DFT results

DFT-r2SCAN predicts that ordered NaZn₀.₅Hg₀.₅As (P-4m2) has a ρ_calc of 5.791 g/cm^3, an average nearest-neighbor distance of 2.819 Å, an average nearest-neighbor distance around Zn (CN = 4) of 2.716 Å and an average nearest-neighbor distance around Hg (CN = 4) of 2.716 Å.